Simulation summary

Task: estimate the HSE03 result for the (100) surface of monoclinic Ba1 Nb2 O8 Sn1 [No. 12] (film thickness 9.0 Å).
Answer: electron affinity 4.20 eV

Q: What does r²SCAN give for the (101) surface of tetragonal Ba1 Gd2 O5 Pd1 [No. 127] (film thickness 4.4 Å)?
A: The electron affinity is 2.81 eV.

Q: What does rev-vdW-DF2 give for the (010) surface of monoclinic Ag1 Bi1 Se3 Sr1 [No. 11] (film thickness 10.4 Å)?
A: The electron affinity is 4.15 eV.

Q: What does r²SCAN give for the (11-20) surface of trigonal Ag1 Al1 Se2 [No. 156] (film thickness 3.7 Å)?
A: The electron affinity is 3.21 eV.

Q: What does r²SCAN give for the (001) surface of monoclinic Cl2 I1 K1 [No. 15] (film thickness 13.0 Å)?
A: The electron affinity is 3.97 eV.

Task: estimate the PBEsol result for the (110) surface of orthorhombic Ge1 Mg2 N4 Si1 [No. 31] (film thickness 8.4 Å).
Answer: electron affinity 2.77 eV

Q: What does PBEsol give for a sheet of Cl2 Mo1 O2?
A: The electron affinity is 5.88 eV.

Q: What does LDA give for a sheet of monoclinic Bi2 Sb1 Sc1 Te6 [No. 6] (2L) (remark: doubtful)?
A: The electron affinity is 5.06 eV.

Task: estimate the LDA result for the (010) surface of orthorhombic Mg1 S3 Zn2 [No. 44] (film thickness 5.8 Å) (remark: doubtful: the result may owe much to the strain of another method's geometry).
Answer: electron affinity 4.07 eV

Task: estimate the mTASK result for the (100) surface of tetragonal Al2 B1 Ga1 N4 [No. 82] (film thickness 8.5 Å) (remark: doubtful: a missing or small moment may come from starting with too little spin, or none).
Answer: electron affinity 5.45 eV

Q: What does r²SCAN give for the (010) surface of Pb2HgO2Cl2 [C2/m] (7.8 Å film)?
A: The electron affinity is 3.03 eV.

Task: estimate the HISS result for the (110) surface of monoclinic Br4 K2 Sn1 [No. 12] (film thickness 8.1 Å).
Answer: electron affinity 2.48 eV

Task: estimate the HSE06 result for the (110) surface of tetragonal Br2 Cs1 [No. 139] (film thickness 6.9 Å).
Answer: electron affinity 2.98 eV

Q: What does MS-B86bl give for the (110) surface of cubic Cs1 H6 K1 Si1 [No. 216] (film thickness 11.4 Å)?
A: The electron affinity is 1.42 eV.

Q: What does HISS give for the (100) surface of tetragonal Cd1 Mg2 Se4 Zn1 [No. 121] (film thickness 14.8 Å)?
A: The electron affinity is 5.15 eV.

Task: estimate the HSE06+D3 result for a sheet of Bi3Sb3S2Te7 [P1] (1 layer) (remark: doubtful).
Answer: electron affinity 4.09 eV

Task: estimate the TM result for a (100) film of Mg2 N3 Ta1 (~10 Å thick ({11-20} of the parent hexagonal lattice), outermost Mg replaced by Cd).
Answer: electron affinity 3.37 eV

Q: What does PBEsol give for the (001) surface of Pb3SeTe2 [P4/nmm] (18.8 Å film)?
A: The electron affinity is 3.93 eV.

Q: What does r2SCAN+D3(BJ)-ATM give for a sheet of monoclinic B1 Ga1 N1 P1 [No. 12] (1 monolayer)?
A: The electron affinity is 3.88 eV.

Q: What does sX-LDA give for the (010) surface of Al2Te3 [Cc] (12.7 Å film)?
A: The electron affinity is 4.14 eV.

Q: What does r²SCAN give for the (010) surface of monoclinic Cd2 Mg1 S1 Te2 [No. 8] (film thickness 6.6 Å)?
A: The electron affinity is 3.49 eV.

Task: estimate the PBEsol result for the (10-10) surface of rhombohedral Ba2 F1 N1 [No. 166] (film thickness 3.4 Å).
Answer: electron affinity 1.66 eV

Task: estimate the r2SCAN+D3(BJ) result for a sheet of SnZnSe2 [P63mc] (2 layers) (remark: doubtful).
Answer: electron affinity 5.70 eV

Task: estimate the LDA result for the (100) surface of In6PSb5 [C2] (20.4 Å film).
Answer: electron affinity 4.41 eV